crystal & case & functional & remark & result \\
\hline
fully OH-capped 4H-SiC(0001) surface, one OH per topmost Si & ordered monolayer of the aminosilane C16H34F3NSi (O-H* + R-SiMe2(NMe2) → O-SiMe2R* + HNMe2, R = 12,12,12-trifluorododecyl) & BEEF-vdW on rev-vdW-DF2 geometries & not checked against measurements; on the hexagonally stacked one of this polytype's two terraces; a small difference, which magnifies errors; at one density or more, the reference surface relaxed to a lower form & reaction energy per added molecule (on going from 2.04 to 2.44 per nm², negative if favourable) 0.6 eV; reaction energy per added molecule (on going from 2.44 to 3.05 per nm², negative if favourable) -0.7 eV \\
bare Al(111) substrate & ordered monolayer of the phosphonic acid C11H26NO3P (R-PO(OH)2 → RPO3H* + ½ H2, R = 11-aminoundecyl) & rev-vdW-DF2 & not checked against measurements; a thicker slab binds a little more weakly; a small difference, which magnifies errors & reaction energy per added molecule (on going from 3.63 to 4.15 per nm², negative if favourable) -3.3 eV; reaction energy per added molecule (on going from 4.15 to 4.84 per nm², negative if favourable) -3.1 eV \\
clean rutile SnO$_{2}$ (110) surface & ordered monolayer of the alcohol C18H38O (R-OH → RO* + H*, R = octadecyl, H* on a surface anion) & BEEF-vdW on rev-vdW-DF2 geometries & not checked against measurements; sensitive to the slab's thickness; a small difference, which magnifies errors; at one density or more, protons moved, so the layer isn't quite the equation's product & reaction energy per added molecule (on going from 3.11 to 4.66 per nm², negative if favourable) -1.5 eV \\
bare Pt(111) substrate & ordered monolayer of the alkyne C8H6 (R-C≡CH → RCC* + ½ H2, R = phenyl) & r²SCAN+rVV10 on rev-vdW-DF2 geometries & not checked against measurements; a small difference, which magnifies errors & reaction energy per added molecule (on going from 3.75 to 4.28 per nm², negative if favourable) -1.3 eV \\
clean (110) facet of RuO$_{2}$ & ordered monolayer of the amine C6H7N (R-NH2 → RNH2*, R = phenyl) & BEEF-vdW on rev-vdW-DF2 geometries & not checked against measurements; r2SCAN+rVV10's magnetism here may be an artefact; a small difference, which magnifies errors; at one density or more, without spin, though the layer may be magnetic & reaction energy per added molecule (on going from 2.55 to 3.40 per nm², negative if favourable) -0.8 eV; reaction energy per added molecule (on going from 3.40 to 5.10 per nm², negative if favourable) 0.6 eV \\
bare tetragonal SrTiO3(001), SrO-ended & ordered monolayer of the thiol C12H26S (R-SH → RS* + H*, R = dodecyl, H* on a surface anion) & optB88-vdW on rev-vdW-DF2 geometries & not checked against measurements; a small difference, which magnifies errors; at one density or more, protons moved, so the layer isn't quite the equation's product & reaction energy per added molecule (on going from 3.30 to 4.95 per nm², negative if favourable) -2.3 eV \\
bare Nb(110) substrate & ordered monolayer of the carboxylic acid C13H26O2 (R-COOH → RCOO* + ½ H2, R = dodecyl) & BEEF-vdW on rev-vdW-DF2 geometries & not checked against measurements; a small difference, which magnifies errors; at one density or more, a carboxylate has bent over, and binds through its carbon too & reaction energy per added molecule (on going from 3.72 to 4.34 per nm², negative if favourable) -3.2 eV; reaction energy per added molecule (on going from 4.34 to 5.21 per nm², negative if favourable) -0.6 eV \\
clean (100) facet of MgO & ordered monolayer of the carboxylic acid C5H10O2 (R-COOH → RCOO* + H*, R = butyl, H* on a surface anion) & BEEF-vdW on rev-vdW-DF2 geometries & not checked against measurements; a small difference, which magnifies errors & reaction energy per added molecule (on going from 3.25 to 3.79 per nm², negative if favourable) -1.2 eV; reaction energy per added molecule (on going from 3.79 to 4.55 per nm², negative if favourable) -1.9 eV \\
clean (10-10) facet of AlN & ordered monolayer of the sulfonic acid C18H38O3S (R-SO3H → RSO3* + H*, R = octadecyl, H* on a surface anion) & optB88-vdW on rev-vdW-DF2 geometries & not checked against measurements; a small difference, which magnifies errors & reaction energy per added molecule (on going from 2.59 to 3.24 per nm², negative if favourable) -7.3 eV; reaction energy per added molecule (on going from 3.24 to 4.32 per nm², negative if favourable) -5.1 eV \\
bare Ru(10-10) substrate & ordered monolayer of the thiol C12H26S (R-SH → RS* + ½ H2, R = dodecyl) & r²SCAN+rVV10 on rev-vdW-DF2 geometries & not checked against measurements; a small difference, which magnifies errors & reaction energy per added molecule (on going from 3.49 to 4.36 per nm², negative if favourable) -3.6 eV \\
bare TiC(100) & ordered monolayer of the amine C8H19N (R-NH2 → RNH2*, R = octyl) & BEEF-vdW on rev-vdW-DF2 geometries & not checked against measurements; a small difference, which magnifies errors & reaction energy per added molecule (on going from 3.57 to 4.29 per nm², negative if favourable) -1.1 eV; reaction energy per added molecule (on going from 4.29 to 5.36 per nm², negative if favourable) -0.8 eV \\
bare β-Mo2N(001) & ordered monolayer of the thiol C8H18S (R-SH → RS* + ½ H2, R = octyl) & r²SCAN+rVV10 on rev-vdW-DF2 geometries & not checked against measurements; r2SCAN+rVV10's magnetism here may be an artefact; the uncoated surface has a lower, rebuilt form; a small difference, which magnifies errors & reaction energy per added molecule (on going from 3.69 to 5.54 per nm², negative if favourable) -2.4 eV \\
Si(111), with one OH on each top Si atom & ordered monolayer of the aminosilane C8H21NSi (O-H* + R-SiMe2(NMe2) → O-SiMe2R* + HNMe2, R = butyl) & BEEF-vdW on rev-vdW-DF2 geometries & not checked against measurements; a small difference, which magnifies errors & reaction energy per added molecule (on going from 2.23 to 2.61 per nm², negative if favourable) -0.7 eV; reaction energy per added molecule (on going from 2.61 to 3.13 per nm², negative if favourable) 1.9 eV \\
bare wurtzite ZnO(10-10) & ordered monolayer of the phosphonic acid C11H25O3P (R-PO(OH)2 → RPO3H* + H*, R = undecyl, H* on a surface anion) & BEEF-vdW on rev-vdW-DF2 geometries & not checked against measurements; a small difference, which magnifies errors; at one density or more, a proton has passed between the heads, so the equation gives their average form & reaction energy per added molecule (on going from 2.98 to 3.98 per nm², negative if favourable) -2.0 eV \\
clean (100) facet of TiN & ordered monolayer of the phosphonic acid C6H2F5O3P (R-PO(OH)2 → RPO3H* + ½ H2, R = pentafluorophenyl) & r²SCAN+rVV10 on rev-vdW-DF2 geometries & not checked against measurements; a small difference, which magnifies errors & reaction energy per added molecule (on going from 2.80 to 3.20 per nm², negative if favourable) -6.4 eV; reaction energy per added molecule (on going from 3.20 to 3.74 per nm², negative if favourable) -4.2 eV \\
bare Ta(110) & ordered monolayer of the phosphonic acid C6H6F9O3P (R-PO(OH)2 → RPO3H* + ½ H2, R = 1H,1H,2H,2H-perfluorohexyl) & optB88-vdW on rev-vdW-DF2 geometries & not checked against measurements; a small difference, which magnifies errors & reaction energy per added molecule (on going from 2.61 to 3.26 per nm², negative if favourable) -3.9 eV; reaction energy per added molecule (on going from 3.26 to 3.72 per nm², negative if favourable) -3.8 eV \\
TiO$_{2}$(101) (anatase, clean surface) & ordered monolayer of C6H6O (R-OH → RO* + H*, R = phenyl, H* on a surface anion) & optB88-vdW on rev-vdW-DF2 geometries & not checked against measurements; a small difference, which magnifies errors & reaction energy per added molecule (on going from 2.58 to 3.45 per nm², negative if favourable) -1.6 eV; reaction energy per added molecule (on going from 3.45 to 5.17 per nm², negative if favourable) -0.8 eV \\
bare Rh(111) & ordered monolayer of the phosphonic acid C11H23O3P (R-PO(OH)2 → RPO3H* + ½ H2, R = undec-10-enyl) & optB88-vdW on rev-vdW-DF2 geometries & not checked against measurements; a small difference, which magnifies errors & reaction energy per added molecule (on going from 3.22 to 4.02 per nm², negative if favourable) -3.0 eV; reaction energy per added molecule (on going from 4.02 to 4.60 per nm², negative if favourable) -2.2 eV \\
clean (100) facet of ZrN & ordered monolayer of the thiol C18H38S (R-SH → RS* + ½ H2, R = octadecyl) & optB88-vdW on rev-vdW-DF2 geometries & not checked against measurements; a small difference, which magnifies errors & reaction energy per added molecule (on going from 3.18 to 3.82 per nm², negative if favourable) -4.6 eV; reaction energy per added molecule (on going from 3.82 to 4.77 per nm², negative if favourable) -3.3 eV \\
bare W(110) & ordered monolayer of the alkyne C20H38 (R-C≡CH → RCC* + ½ H2, R = octadecyl) & optB88-vdW on rev-vdW-DF2 geometries & not checked against measurements; a small difference, which magnifies errors & reaction energy per added molecule (on going from 3.54 to 4.04 per nm², negative if favourable) -4.8 eV; reaction energy per added molecule (on going from 4.04 to 4.72 per nm², negative if favourable) -5.6 eV \\
bare Re(0001) substrate & ordered monolayer of the phosphonic acid C10H6F17O3P (R-PO(OH)2 → RPO3H* + ½ H2, R = 1H,1H,2H,2H-perfluorodecyl) & rev-vdW-DF2 & not checked against measurements; a small difference, which magnifies errors & reaction energy per added molecule (on going from 2.54 to 3.05 per nm², negative if favourable) -3.4 eV; reaction energy per added molecule (on going from 3.05 to 3.81 per nm², negative if favourable) -2.9 eV \\
bare Co(0001) & ordered monolayer of the alcohol C12H26O (R-OH → RO* + ½ H2, R = dodecyl) & optB88-vdW on rev-vdW-DF2 geometries & not checked against measurements; a small difference, which magnifies errors & reaction energy per added molecule (on going from 3.81 to 4.76 per nm², negative if favourable) -2.4 eV; reaction energy per added molecule (on going from 4.76 to 5.44 per nm², negative if favourable) -1.1 eV \\
bare monoclinic ZrO$_{2}$(001) substrate & ordered monolayer of the thiol C8H18S (R-SH → RS* + H*, R = octyl, H* on a surface anion) & BEEF-vdW on rev-vdW-DF2 geometries & not checked against measurements; the surface may rebuild to a lower form; a small difference, which magnifies errors; at one density or more, includes a rearrangement of the surface & reaction energy per added molecule (on going from 2.48 to 3.73 per nm², negative if favourable) -1.2 eV \\
bare Au(111) & ordered monolayer of the phosphonic acid C11H26NO3P (R-PO(OH)2 → RPO3H* + ½ H2, R = 11-aminoundecyl) & r²SCAN+rVV10 on rev-vdW-DF2 geometries & not checked against measurements; without the herringbone reconstruction; a small difference, which magnifies errors & reaction energy per added molecule (on going from 3.43 to 3.92 per nm², negative if favourable) -1.6 eV; reaction energy per added molecule (on going from 3.92 to 4.58 per nm², negative if favourable) -2.1 eV \\
bare Pd(111) substrate & ordered monolayer of the carboxylic acid C7H6O2 (R-COOH → RCOO* + ½ H2, R = phenyl) & BEEF-vdW on rev-vdW-DF2 geometries & not checked against measurements; r2SCAN+rVV10's magnetism here may be an artefact; a small difference, which magnifies errors; at one density or more, without spin, though the layer may be magnetic & reaction energy per added molecule (on going from 4.36 to 5.09 per nm², negative if favourable) 0.1 eV \\
unpassivated (0001) face of hexagonal La$_{2}$O$_{3}$ & ordered monolayer of the thiol C4H10S (R-SH → RS* + H*, R = butyl, H* on a surface anion) & rev-vdW-DF2 & not checked against measurements; a small difference, which magnifies errors; at one density or more, includes a rearrangement of the surface & reaction energy per added molecule (on going from 2.99 to 3.74 per nm², negative if favourable) -2.7 eV; reaction energy per added molecule (on going from 3.74 to 4.99 per nm², negative if favourable) 0.2 eV \\
bare CoSi2(111), ending in a Si-Co-Si trilayer & ordered monolayer of the thiol C12H26S (R-SH → RS* + ½ H2, R = dodecyl) & r²SCAN+rVV10 on rev-vdW-DF2 geometries & not checked against measurements; a small difference, which magnifies errors & reaction energy per added molecule (on going from 3.28 to 4.10 per nm², negative if favourable) -2.5 eV; reaction energy per added molecule (on going from 4.10 to 5.47 per nm², negative if favourable) 1.2 eV \\
clean rutile GeO$_{2}$ (110) surface & ordered monolayer of the amine C4H11N (R-NH2 → RNH2*, R = butyl) & r²SCAN+rVV10 on rev-vdW-DF2 geometries & not checked against measurements; sensitive to the slab's thickness; a small difference, which magnifies errors & reaction energy per added molecule (on going from 2.80 to 3.74 per nm², negative if favourable) -1.1 eV \\
clean (110) facet of RuAl & ordered monolayer of the thiol C6HF5S (R-SH → RS* + ½ H2, R = pentafluorophenyl) & rev-vdW-DF2 & not checked against measurements; r2SCAN+rVV10's magnetism here may be an artefact; a small difference, which magnifies errors; at one density or more, a packing with broken molecules is lower, so the layer may not last & reaction energy per added molecule (on going from 2.66 to 3.19 per nm², negative if favourable) -1.9 eV; reaction energy per added molecule (on going from 3.19 to 3.99 per nm², negative if favourable) -1.9 eV \\
bare NiAl(110) & ordered monolayer of the phosphonic acid C12H27O3P (R-PO(OH)2 → RPO3* + H2, R = dodecyl) & r²SCAN+rVV10 on rev-vdW-DF2 geometries & not checked against measurements; a small difference, which magnifies errors; at one density or more, the molecules pull a cation off the surface, and may etch it & reaction energy per added molecule (on going from 3.46 to 4.33 per nm², negative if favourable) 0.0 eV \\
bare Mo(110) substrate & ordered monolayer of the thiol C7H8S (R-SH → RS* + ½ H2, R = benzyl) & BEEF-vdW on rev-vdW-DF2 geometries & not checked against measurements; a small difference, which magnifies errors & reaction energy per added molecule (on going from 3.58 to 4.09 per nm², negative if favourable) -2.1 eV; reaction energy per added molecule (on going from 4.09 to 4.77 per nm², negative if favourable) -0.7 eV \\
pristine α-Al$_{2}$O$_{3}$(1-102) & ordered monolayer of the sulfonic acid C18H38O3S (R-SO3H → RSO3* + H*, R = octadecyl, H* on a surface anion) & BEEF-vdW on rev-vdW-DF2 geometries & not checked against measurements; a small difference, which magnifies errors & reaction energy per added molecule (on going from 2.74 to 4.11 per nm², negative if favourable) -3.6 eV \\